DFT results

Within HSE06+rVV10 on r2SCAN+rVV10 geometries, one Pb atom on free-standing monolayer 1T-SnS2 with two S vacancies, one in each face and as close as they can be (remark: the same calculation in r2SCAN+rVV10 missed its lab check) is found to have an Eb at the lowest-energy site, relative to the free atom (positive = bound) of 3.50 eV, an ETS (through-sheet penetration, free atom = 0) of -1.43 eV, an energy relative to an adatom on the pristine sheet at its deepest site of -1.32 eV and an ETS for penetration vs. adatom on the pristine sheet of 0.76 eV.

Within B3LYP-D4/C-PCM, the second intermediate in the aqueous oxidation of the Ge-Si bond of Ge(SiH3)2(OH)-SiH3 (a cluster model of SiGe) by H2O2 with HCl (3 further explicit waters, etchant at 1 mol/L, its parts already together, multistep oxidation; at this point: with the bond broken and nothing in its place) is found to have an internuclear distance of the scissile Ge–Si bond to the leaving group of 4.212 angstrom.

The etch step (*Cl)(*PCl)GaCl2 → the surface without it + GaCl3(g) (GaCl3 leaving; once the site has reacted with 3 Cl2) on clean GaP(110) surface (periodic surface cell, 1.25 nm² in area) was studied in HSE06-D3(BJ)//r2SCAN+rVV10 (remark: not checked against measurements; no saddle was found), where its activation barrier equals 1.47 eV and its maximum energy climb along the path through desorption, from any state to a later one equals 1.47 eV.

Within r2SCAN on r2SCAN+rVV10 geometries, a Cl atom (bonded to Si of the surface) of reacted SOCl2 (split into ClOS (on Si) and Cl (on Si)) on H/Si(111) (1 ML, one H on each top Si) (areal coverage of 0.87 per square nanometer) (remark: other products may be lower) is found to have an atoms-in-molecules (AIM) charge on Cl in the ground state of -0.74 e, a net Bader charge of the core-ionized chlorine atom, core-hole charge included of -0.03 e and an adsorbate's uptake of Bader electrons in response to core ionisation (overstates the charge transfer) of 0.22.

Within RPBE//rev-vdW-DF2, the reaction NiCp(NO)* → Ni(cyclo[CCHCHCHCH])(NO)* + H* on Si-terminated NiSi2(111) precovered with 7.8 H per nm² (1.15 nm² cell) (remark: the surface itself rearranges; the layer rearranges into a higher form than its reference, and a lower one may exist; it binds differently on the clean surface) is found to have a TS energy shift, covered minus clean surface, gas-referenced of 1.41 eV.

Within HSE06-D3(BJ)//r2SCAN+rVV10, the etch step (*N)SiF3 + HCl(g) → *NH + SiClF3(g) (HCl breaking the last Si-N back bond; once the site has reacted with 2 HF) on NH2/NH-terminated a-Si3N4 (4.3 NH2 nm⁻², 4.3 NH nm⁻²) (initial coordination shell of the reacting Si: 3 F at 1.57, 1.58 and 1.59 Å plus 1 N at 1.68 Å, scissile bond 1.68 Å, supercell area 1.16 nm²) (remark: r2SCAN+rVV10 missed its lab check on barriers; a higher saddle may lie on the way; its edge-sharing tetrahedra may be unusually reactive; one patch of a glass that a learned potential made; one site of one small amorphous model; the reference surface relaxed to a lower form; the surface is metastable, as it has a lower form) is found to have a TS energy relative to isolated reactants of 2.19 eV and a reverse activation energy relative to the adsorbed products of 2.25 eV.

an O-vacancy–2H complex near the interface of an Al2O3 overlayer on GaN(0001) (Al2O3/GaN interface #1 (Ga-polar, (0001)), 2.7 Å on the amorphous Al2O3 side) was studied in HISS (remark: one site in one model; shallow levels aren't counted; the passivant doesn't stay bonded at the defect; includes a wider rearrangement of the stack), where its stable defect charge at EF − EV = 0, with EV that of GaN equals 4 e and its stable charge state for the Fermi level at the GaN conduction band minimum equals 0.00 e.

the reaction Ni(acac)2* → Ni(CH3C(O)CC(CH3)O)(acac)* + H* on Al/Ni-terminated NiAl(110) precovered with 4.9 C2H5 per nm² (1.64 nm² cell, acac: acetylacetonate) was studied in r2SCAN+rVV10//rev-vdW-DF2 (remark: the same calculation in rev-vdW-DF2 missed its lab check on clean surfaces' barriers; it binds differently on the clean surface), where its TS energy shift, covered minus clean surface, gas-referenced equals 1.26 eV.

The lithium-silicon pair (Li(i)–Si(Hf)) in monoclinic HfO2 (space group P2_1/c) (charge state -1) was studied in DFT-r2SCAN (remark: such values missed their lab check), where its initial-state O 1s ΔBE referenced to the defect-free host (1 atom, distance to defect center 2.2 Å, algebraic minimum over 2 nonequivalent sites at that distance) equals -0.76 eV, its average initial-state O 1s core-level shift (CLS, binding-energy scale) from pristine bulk for 2 atoms in the shell 2.2 Å from the defect center, higher in value of the shell's 2 environments equals -0.70 eV, its O 1s XPS binding energy shift from the pristine host (initial-state approximation, one atom 2.3 Å away from the defect center) equals 0.01 eV, its initial-state O 1s ΔBE referenced to the defect-free host (1 atom, distance to defect center 2.4 Å, algebraic minimum over 2 nonequivalent sites at that distance) equals -0.69 eV, its initial-state O 1s core-level shift (CLS, binding-energy scale) from pristine bulk for one atom in the shell 2.4 Å from the defect center, higher in value of the shell's 2 site classes equals 0.13 eV and its O 1s XPS binding energy shift from the pristine host (initial-state approximation, one atom 2.6 Å away from the defect center) equals 0.18 eV.

the aqueous conversion of [Fe(NO3)2(H2O)3] (pentagonal bipyramidal, quintet, ligand bound by 4 O) to [Fe(NO3)2(H2O)2] (octahedral, quintet, ligand bound by 4 O) (balanced by liquid water; ligand, in any protonation state: nitrate) was studied in r2SCAN-D4/SMD//B3LYP-D4 with no outer waters (remark: not checked against measurements), where its standard Gibbs energy change at 25 °C equals 20.7 kJ/mol.

the reaction Ru(CH2CHCHCH2)(PhEt)* → Ru(CH2CHCHCH)(PhEt)* + H* on Ru(0001) precovered with 5.0 O per nm² (1.59 nm² cell, PhEt: ethylbenzene) was studied in optB88-vdW//rev-vdW-DF2 (remark: the same calculation in rev-vdW-DF2 missed its lab check on clean surfaces' barriers; a pose with a barely broken bond is lower; an adsorbed state may be short-lived), where its forward barrier Ea,fwd, referenced to the adsorbed reactant equals 0.72 eV.

Within LAK ΔSCF on r2SCAN geometries, an O atom (of a hydroxyl; neighbours In at 2.13 Å (which has 6 O), In at 2.16 Å (6 O); H at 0.985 Å; 0.98 Å from the defect) at interstitial H (charge +1; as a hydroxyl; nearest metals In at 2.5 Å, In at 2.6 Å, In at 2.7 Å, In at 2.7 Å and Ga at 3.2 Å) in amorphous In-Ga oxide (In:Ga = 2:1) (remark: a learned potential made the glass; without the cell's charged background, about 0.2 eV higher per unit of positive charge) is found to have a XPS chemical shift ΔEb of the O 1s level relative to its mean in the defect-free film of 1.24 eV.